Simulation summary

Q: What does HSE06 on r2SCAN geometries give for an O atom (bonded to 3 In and 1 Ga; 3.01 Å from the defect) at an O vacancy holding one H (charge -1; as H on metal; the missing O was bonded to 2 In and 1 Ga; nearest metals Zn at 1.5 Å, In at 1.9 Å, Zn at 2.1 Å, Zn at 2.6 Å and Ga at 3.0 Å) in InGaZnO$_4$ quenched into the amorphous state at 270 K ps⁻¹ (remark: such values missed their lab check; a learned potential made the glass; metals trap two of the electrons, and in HSE06 such forms are almost never as stable as charge +1; includes a lasting rearrangement of the glass)?
A: The ¹⁷O quadrupolar coupling constant C_Q is 2.15 MHz.